DFT results

O4SrY2 (Fd-3m), F dopant on an O site (F_O), in the growth that favours it most | r2SCAN with HSE06 band edges (remark: further charges may be stable) | formation energy with Fermi level at valence band top (charge +1) -3.60 eV | formation energy with Fermi level at valence band top (charge 0) 1.50 eV | formation energy with Fermi level at valence band top (charge -1) 6.56 eV
Ba4O10Ti3 (Fmm2), F dopant on an O site (F_O), site 8c at 0 0.2 0.52, in the growth that favours it most | r2SCAN with HSE06 band edges | formation energy with Fermi level at valence band top (charge +1) -3.45 eV | formation energy with Fermi level at valence band top (charge 0) -0.08 eV